{"formula": "freestanding (101)-oriented HfO2 thin film 8 cation layers thick, cut from the ferroelectric orthorhombic Pca2_1 phase", "case": "polar axis [001], H2O-covered surfaces (4 H2O/36 Å² each)", "xc": "r2SCAN+rVV10", "remark": "not checked against measurements; it may have no barrier to the lower form; only metastable", "deviation of the cation interplanar spacing d_1,2 from its bulk value (planes indexed from the surface with positive polarization charge) [%]": -7.6, "deviation of the cation interplanar spacing d_2,3 from its bulk value (planes indexed from the surface with positive polarization charge) [%]": 2.6, "deviation of the cation interplanar spacing d_3,4 from its bulk value (planes indexed from the surface with positive polarization charge) [%]": 1.5, "deviation of the cation interplanar spacing d_4,5 from its bulk value (planes indexed from the surface with positive polarization charge) [%]": 1.2, "deviation of the cation interplanar spacing d_5,6 from its bulk value (planes indexed from the surface with positive polarization charge) [%]": 1.6, "deviation of the cation interplanar spacing d_6,7 from its bulk value (planes indexed from the surface with positive polarization charge) [%]": 0.7}
{"formula": "unsupported (001) nanosheet comprising 6 cationic layers of t-ZrO2 (P42/nmc)", "case": "Miller indices refer to a 3.6 × 3.6 × 5.2 Å cell, 2 O per 26 Å² cell on each surface replaced by 2 F each", "xc": "r2SCAN+rVV10", "remark": "not checked against measurements; it may have no barrier to the lower form; only metastable", "cation layer 1–2 spacing change vs. bulk (layer 1 on the higher-E_vac side) [%]": 7.2, "cation layer 2–3 spacing change vs. bulk (layer 1 on the higher-E_vac side) [%]": -1.9, "cation layer 3–4 spacing change vs. bulk (layer 1 on the higher-E_vac side) [%]": -1.7, "cation layer 4–5 spacing change vs. bulk (layer 1 on the higher-E_vac side) [%]": -1.7, "cation layer 5–6 spacing change vs. bulk (layer 1 on the higher-E_vac side) [%]": 7.2}
{"formula": "freestanding (011)-oriented Hf0.5Zr0.5O2 thin film 8 cation layers thick, cut from the ferroelectric orthorhombic Pca2_1 phase", "case": "polar axis c, Hf and Zr in alternate planes, at +1.5% biaxial strain, with 1 × (OH⁻ added on the positive face and H⁺ added on the negative face) per 39 Å² cell", "xc": "r2SCAN+rVV10", "remark": "not checked against measurements", "deviation of the cation interplanar spacing d_1,2 from its bulk value (planes indexed from the surface with positive polarization charge) [%]": -23.7, "deviation of the cation interplanar spacing d_2,3 from its bulk value (planes indexed from the surface with positive polarization charge) [%]": 12.4, "deviation of the cation interplanar spacing d_3,4 from its bulk value (planes indexed from the surface with positive polarization charge) [%]": -4.1, "deviation of the cation interplanar spacing d_4,5 from its bulk value (planes indexed from the surface with positive polarization charge) [%]": 3.3, "deviation of the cation interplanar spacing d_5,6 from its bulk value (planes indexed from the surface with positive polarization charge) [%]": -3.2, "deviation of the cation interplanar spacing d_6,7 from its bulk value (planes indexed from the surface with positive polarization charge) [%]": 6.1}